[DFT-PBEsol] CdBe₃S₃Se (space group #25): static relative permittivity = 8.6
[DFT-PBEsol] Cs₂KRbSe₂ (space group #115): static relative permittivity = 6.8
[DFT-PBEsol] CaPdF₆ (space group #225), +3% biaxial strain in the (111) plane: static relative permittivity = 5.0
[DFT-r2SCAN] LiICl₂ (space group #194) (remark: doubtful): static relative permittivity = 14.1
[DFT-r2SCAN] BaLa₂ZnTe₅ (space group #140) (remark: doubtful): static relative permittivity = 25.0
[r²SCAN+D3(BJ)] MgH₄O₂I₂ (space group #12): static relative permittivity = 5.6
[r²SCAN+D3(BJ)-ATM] Li₃MoO₃F₃ (space group #146), at 6 GPa: static relative permittivity = 8.2
[DFT-PBEsol] BaSrSc₂Te₆ (space group #8) (remark: doubtful): static relative permittivity = 19.5
[r²SCAN+D3(BJ)-ATM] KRb₃BeP₂ (space group #160): static relative permittivity = 7.8
[DFT-PBEsol] Ba6ZrSe5S3 (space group Fmm2): static relative permittivity = 14.7
[DFT-r2SCAN] Cs₂K₂ZnP₂ (space group #166), +0.75% biaxial strain in the (11-20) plane: static relative permittivity = 9.0
[DFT-PBEsol] CdAl2Se3Te (space group P1): static relative permittivity = 9.8